r2SCAN meta-GGA run on WMo3S8, sheet, +4.5% uniaxial strain along a shortest lattice vector, other dimensions held finished: mean distance to the closest neighbouring atom = 2.402 angstrom, separation of the outermost nuclei along the surface normal = 3.066 angstrom, smallest first-neighbour distance of tungsten = 2.396 angstrom, maximum distance from W to its first-shell neighbors = 2.436 angstrom
DFT (PBEsol) run on HgCd2S2Se (P3m1), +4.5% shear strain between [0001] and [11-20] finished: mean distance to the closest neighbouring atom = 2.553 angstrom, smallest first-neighbour distance of sulfur = 2.536 angstrom, maximum distance from S to its first-shell neighbors = 2.549 angstrom